- a-SiO2 (4.1 OH/nm²), band of the rock of CH3 bonded to O (mixed with the O-C stretch of CH3 bonded to O; 5 modes per cell) at the reacting site after the step O-H* + O-Hf(OMe)3* → (O)2Hf(OMe)2* + MeOH (earlier: Hf(OMe)4 monomer binds at O-H and loses OMe as MeOH), simulation cell of 1.5 nm²: rev-vdW-DF2 (remark: such values missed their lab check in r2SCAN+rVV10; one small patch, and a learned potential made the glass; the product may have lower forms) harmonic band position averaged over modes with intensities as weights 1145 cm⁻¹